| crystal | symmetry | system | functional | remark | result |
|---|---|---|---|---|---|
| tetragonal ZrTa2Si2 | P4/mbm, tetragonal | - | r²SCAN | - | density of states within about 0.2 eV of the Fermi energy 0.208 states/eV per atom |
| tetragonal BaNi2P2 | I4/mmm, tetragonal | - | HSE06 | doubtful: it relaxed to a cell whose proportions differ from the given one's by over 8% | density of states within about 0.2 eV of the Fermi energy 0.454 states/eV per atom |
| Au2Cu3In | P-62m | - | rSCAN | - | density of states within about 0.2 eV of the Fermi energy 0.323 states/eV per atom |
| hafnium indium carbide MAX phase | P6_3/mmc, hexagonal | pressurized to 12 GPa | PBEsol | - | density of states within about 0.2 eV of the Fermi energy 0.241 states/eV per atom |
| trigonal AuB | P-3m1, trigonal | keeping the PtB lattice | LDA | - | density of states within about 0.2 eV of the Fermi energy 0.443 states/eV per atom; mean Fermi velocity ⟨v_F⟩ 6.485 10⁵ m/s |
| monoclinic Cu3AsTe2Se2 | C2, monoclinic | +3% [001] uniaxial strain | PBEsol | - | density of states within about 0.2 eV of the Fermi energy 0.372 states/eV per atom; E(ε) − E(0) 2.585 meV per atom; σ (uniaxial, tension positive) 1.210 GPa |
| trigonal Ru2CuAl3 | P3m1, trigonal | - | r²SCAN | - | density of states within about 0.2 eV of the Fermi energy 0.541 states/eV per atom; Drude plasma energy ħω_p averaged over directions 3.464 eV; basal-plane Drude plasma energy ħω_p 4.167 eV; c-axis unscreened plasma energy 1.128 eV; mean ρ_0 × λ over crystal directions 16.77 10⁻¹⁶ Ω m²; ab-plane ρ × λ 11.83 10⁻¹⁶ Ω m² |
| 2H-NbS2 | P63/mmc | +1.2% biaxial strain in the (0001) plane | HSE06+D3(BJ) | - | density of states within about 0.2 eV of the Fermi energy 0.747 states/eV per atom; E(ε) − E(0) 4.619 meV per atom; average of the two in-plane principal stresses (tension taken as positive) 3.148 GPa |
| orthorhombic Fe5As | Cmmm, orthorhombic | - | r²SCAN | doubtful: it relaxed to a cell whose proportions differ from the given one's by over 8% | density of states within about 0.2 eV of the Fermi energy 0.653 states/eV per atom; spin polarization near the Fermi level -46.47 %; largest local spin magnetic moment μ_spin 2.869 μB |
| rhombohedral Sr2RuGa | R3m, rhombohedral | pressurized to 3 GPa | r²SCAN | - | density of states within about 0.2 eV of the Fermi energy 0.818 states/eV per atom; mean Fermi velocity ⟨v_F⟩ 3.515 10⁵ m/s |
| YCu4Ag | F-43m | - | WC | - | density of states within about 0.2 eV of the Fermi energy 0.579 states/eV per atom |
| orthorhombic BaEuIr2Ge6 | Amm2, orthorhombic | - | HSE06 | - | density of states within about 0.2 eV of the Fermi energy 0.307 states/eV per atom; spin polarization near the Fermi level 1.27 %; largest local spin magnetic moment μ_spin 6.934 μB |
| cubic La6LuScO2 | Fm-3m, cubic | - | WC | - | density of states within about 0.2 eV of the Fermi energy 0.903 states/eV per atom |
| Sr2Cu2Ga | Immm | - | optB86b-vdW | - | density of states within about 0.2 eV of the Fermi energy 0.610 states/eV per atom |
| Ni2Ag3 | R-3m | - | PBEsol | - | density of states within about 0.2 eV of the Fermi energy 0.809 states/eV per atom; spin polarization near the Fermi level -34.51 %; G_H 52.79 GPa; modulus of elasticity (Hill average) 141.9 GPa; elastic stiffness constant C11 246.0 GPa; elastic stiffness constant C12 118.8 GPa |
| hexagonal BaMgAg | P-6m2, hexagonal | - | SG4 | - | density of states within about 0.2 eV of the Fermi energy 0.677 states/eV per atom; mean Fermi velocity ⟨v_F⟩ 5.150 10⁵ m/s; Drude plasma energy ħω_p averaged over directions 4.225 eV; basal-plane Drude plasma energy ħω_p 4.626 eV; c-axis unscreened plasma energy 3.279 eV; mean ρ_0 × λ over crystal directions 17.02 10⁻¹⁶ Ω m² |
| orthorhombic V5Al | Cmmm, orthorhombic | keeping the Nb5Al lattice | r²SCAN | - | density of states within about 0.2 eV of the Fermi energy 1.336 states/eV per atom |
| tetragonal WCo | P4/mmm, tetragonal | - | OFR2 | - | density of states within about 0.2 eV of the Fermi energy 0.553 states/eV per atom; mean Fermi velocity ⟨v_F⟩ 5.613 10⁵ m/s |
| orthorhombic CoNiCuAl3 | Amm2, orthorhombic | - | HSEsol | - | density of states within about 0.2 eV of the Fermi energy 0.310 states/eV per atom |
| hexagonal Ba2Al3Si | P-6m2, hexagonal | keeping the Ba2Ga3Si lattice | r²SCAN | - | density of states within about 0.2 eV of the Fermi energy 0.625 states/eV per atom; Drude plasma energy ħω_p averaged over directions 3.180 eV; basal-plane Drude plasma energy ħω_p 3.800 eV; c-axis unscreened plasma energy 1.206 eV; mean ρ_0 × λ over crystal directions 21.85 10⁻¹⁶ Ω m²; ab-plane ρ × λ 15.49 10⁻¹⁶ Ω m² |
| rhombohedral SrNbO3 | R-3c, rhombohedral | - | mBEEF | - | density of states within about 0.2 eV of the Fermi energy 0.267 states/eV per atom |
| tetragonal BaPdSnSi2 | I4mm, tetragonal | - | WC | - | density of states within about 0.2 eV of the Fermi energy 0.362 states/eV per atom |
| trigonal Cu2Ga2Ge | P-3m1, trigonal | keeping the Rh2Ga2Ge lattice | PBEsol | - | density of states within about 0.2 eV of the Fermi energy 0.344 states/eV per atom; Drude plasma energy ħω_p averaged over directions 7.497 eV; basal-plane Drude plasma energy ħω_p 7.503 eV; c-axis unscreened plasma energy 7.484 eV; mean ρ_0 × λ over crystal directions 9.286 10⁻¹⁶ Ω m²; ab-plane ρ × λ 9.231 10⁻¹⁶ Ω m² |
| LaAgCu4 | F-43m | - | LDA | - | density of states within about 0.2 eV of the Fermi energy 0.478 states/eV per atom |
| WFe3Si2 | P4/mmm | +1.5% uniaxial strain along [100], other dimensions held | mTASK | - | density of states within about 0.2 eV of the Fermi energy 0.369 states/eV per atom |
| hexagonal LiBeP | P6_3/mmc, hexagonal | - | LDA | - | density of states within about 0.2 eV of the Fermi energy 0.054 states/eV per atom |
| tetragonal AgCuIn4 | P4/mmm, tetragonal | - | LDA | - | density of states within about 0.2 eV of the Fermi energy 0.340 states/eV per atom |
| orthorhombic cupric telluride | - | - | optB88-vdW | doubtful | density of states within about 0.2 eV of the Fermi energy 0.431 states/eV per atom |
| tetragonal CuNiSn | P4/nmm, tetragonal | - | WC | - | density of states within about 0.2 eV of the Fermi energy 0.577 states/eV per atom |
| tetragonal La2NiZnC | P4/mmm, tetragonal | - | r²SCAN | - | density of states within about 0.2 eV of the Fermi energy 0.812 states/eV per atom; Drude plasma energy ħω_p averaged over directions 4.320 eV; basal-plane Drude plasma energy ħω_p 3.799 eV; c-axis unscreened plasma energy 5.208 eV; mean ρ_0 × λ over crystal directions 12.58 10⁻¹⁶ Ω m²; ab-plane ρ × λ 17.05 10⁻¹⁶ Ω m² |
| hexagonal ScCu2Sn3 | P6/mmm, hexagonal | - | r²SCAN | - | density of states within about 0.2 eV of the Fermi energy 0.619 states/eV per atom |
| tetragonal ordered Hf0.5Ti0.5Au | P4mm, tetragonal | -1.5% biaxial strain parallel to (001) | LDA | - | density of states within about 0.2 eV of the Fermi energy 0.528 states/eV per atom; mean Fermi velocity ⟨v_F⟩ 4.425 10⁵ m/s; E(ε) − E(0) 4.724 meV per atom; average of the two in-plane principal stresses (tension taken as positive) -3.136 GPa |